Simulation summary

According to r²SCAN, fluorine interstitial in melt-quenched amorphous InGaZnO4 (3 K/ps) (charge state -1, fluoride ion, F–Zn bond lengths 2.06 and 2.08 Å) (remark: a learned potential made the glass) has a wavenumber of the highest harmonic normal mode of the defect in a frozen host of 311 1/cm and a net atomic charge of that F from Bader analysis of -0.81 e.